Formula & Symmetry & Case & Functional & Remark & Result \\
\hline
Al7BN8 & Cm & Ta_Al center, Wyckoff 4b, (x, y, z) = (0.34, 0.24, 0.17) & DFT-HSE06 & - & emission width at 300 K (hole capture at charge +1) 0.68 eV \\
Rb2MoO2F4 & Ama2 & F_i center & r²SCAN with HSE06 band edges & - & emission width at 300 K (hole capture at charge -1) 0.75 eV \\
Ba4In2Te2Se5 & P4/mbm & Vac_Ba center, Wyckoff position 4g (0.15, 0.66, 0) & r²SCAN+rVV10 with HSE06 band edges & further charges may be stable & emission width at 300 K (electron capture at charge -1) 0.29 eV \\
SrTiO3 & P4mm & Ti vacancy & r²SCAN with HSE06 band edges & further charges may be stable; By its imaginary polar vibration the perfect crystal would distort at 0 K, and these numbers are for the undistorted form & emission width at 300 K (electron capture at charge +1) 0.79 eV \\